Mo(110) (clean surface), bis(ethylbenzene)molybdenum adsorbed on a full inhibitor layer of trimethoxy(propyl)silane (bound by Si(nPr)(OMe)3 → SiC5H13O2* + CH2O* + ½ H2; 2.0 per nm²), 1.54 nm² cell, gas at 10 Pa
functional: transition-state theory on optB88-vdW//r2SCAN+rVV10
remark: not checked against measurements; with estimated vibrations
base-10 logarithm of the equilibrium fractional coverage of the intact adsorbate at 250 °C, without reactions: -4.8

θ-Al2O3 in C2/m, #12, defect pair of an Al-site vacancy and a H interstitial defect, in its lowest form at each charge
functional: DD-r2SCAN
remark: not checked against measurements
minimum principal component of the elastic dipole tensor, charge state -2, Fermi level at the valence band maximum (positive for expansion): -20.4 eV
P2 (principal elastic dipole components ordered P1 ≤ P2 ≤ P3, positive = expansive), q = -2, EF = E_VBM: 1.5 eV
elastic dipole tensor, max. principal value (q = -2, EF at VBM, > 0 for expansion): 10.8 eV

amorphous Si4O5N2, reaction Si-N + HF → Si-F + H-N of one molecule with one Si-N bond, at one 1.62 Å bond picked for a low transition state, with the attacked Si bonded to 3 N and 1 O, and the leaving N to 2 Si at an angle of 142° to the bond
functional: r2SCAN+rVV10
remark: a learned potential made the glass; the attacked bond doesn't fully break
change in zero-point energy on reaction (from the free molecule and the empty glass): 0.13 eV

monoclinic Sc5Cl8 in C2/m, #12
functional: optB88-vdW//rev-vdW-DF2
remark: not checked against measurements; has imaginary modes; open d shells are described poorly without a U
formation energy: -2.04 eV/atom

unsupported 6-cation-layer (010) slab cleaved from ferroelectric o-ZrO2 (Pca21), polar axis c, with 1 H2O taken up on each face per 27 Å² cell
functional: LDA on r2SCAN+rVV10 geometries
remark: not checked against measurements; sensitive to the arrangement of H
absolute difference in E_vac between the top and bottom surfaces: 0.00 eV

In-substituted wurtzite Al0.83Sc0.17N (12.5% cation-site substitution), stress-free, one quasi-random Al34Sc8In6N48 cell
functional: DFT (PBEsol)
open-circuit LA velocity along c, vL^D: 8.59 km s⁻¹

Σ5 (310) symmetric tilt grain boundary about the [001] axis in L12 Al3Sc, with Mn substituting for Al, 0.95 solute atoms per nm²
functional: r2SCAN + Landauer transport
remark: this method missed its lab check on pure metals' clean boundaries; what a magnetic solute adds depends strongly on the functional; may not be converged
excess specific resistance relative to the clean boundary: 0.090 fΩ m²
RA: 1.88 fΩ m²
average reflection probability R: 52.2 %
Landauer–Büttiker conductance per unit area: 0.2768 ×10¹⁵ S/m²

Cu(C2H5)* + H* -> Cu* + C2H6* on copper(111)
functional: RPBE//rev-vdW-DF2
remark: this method puts whole depositions too far uphill
reaction energy with each species adsorbed separately: -0.69 eV

amorphous Ga-Zn oxide (Ga:Zn = 5:1), O atom (bonded to 3 Ga and 1 Zn at 1.86 to 2.08 Å), defect-free, quenched sample 2
functional: r2SCAN with semicore states
remark: such values missed their lab check; a learned potential made the glass
¹⁷O quadrupole coupling constant (C_Q): -1.35 MHz

monoclinic AlCu in C2/m, #12, Co on the Cu site, the 4i Cu site whose nearest neighbor is Al at 2.49 Å, cell with β = 125°
functional: r2SCAN + defect scattering theory
remark: not checked against measurements
average residual resistivity per at.% over crystal directions, dilute limit: 5.50 μΩ cm per at.%
specific residual resistivity along the a axis (dilute limit): 6.19 μΩ cm per at.%
specific residual resistivity along the b axis (dilute limit): 4.23 μΩ cm per at.%
c-axis residual resistivity per atomic percent in the dilute limit: 5.75 μΩ cm per at.%

gaseous ZnMeEt, name: ethyl(methyl)zinc
functional: CCSD(T)//ωB97X-D3(BJ)
vertical ionization energy: 9.04 eV

CH2NH2* → CH2* + NH2* on Al-terminated γ-TiAl(110)
functional: harmonic transition-state theory on optB88-vdW//rev-vdW-DF2
remark: the same calculation in rev-vdW-DF2 missed its lab check on barriers
log10 kf(200 °C) in s⁻¹: 5.5
log10 kf(300 °C) in s⁻¹: 6.9
log10 kf(400 °C) in s⁻¹: 7.9
log₁₀(k_−1/s⁻¹), reverse step, per site with θ = 1 for each reacting adsorbate, T = 300 °C: -3.9